DFT results

r2SCAN run on intermetallic Sr₃YSn₁₂ (space group #123) finished: C_abs/V of a small sphere in water (400–700 nm) = 11 μm²/μm³, C_abs/V of a small sphere in water (700–1350 nm) = 2.0 μm²/μm³
r2SCAN run on Nb₃SnH₂ (niobium tin hydride) (space group #40) finished: C_abs/V of a small sphere in water (400–700 nm) = 11 μm²/μm³, C_abs/V of a small sphere in water (700–1350 nm) = 4.1 μm²/μm³